An O atom (neighbours Ga at 1.86 Å (which has 4 O), Ga at 1.86 Å (4 O), Zn at 2.03 Å (4 O)) in low-density amorphous InGaZnO4 (4.75 g/cm³) (defect-free, quenched sample 3) was studied in HSE06 ΔSCF on r²SCAN geometries (remark: not checked against measurements; a learned potential made the glass), where its XPS chemical shift ΔEb of the O 1s level relative to its mean in the defect-free film equals 0.20 eV.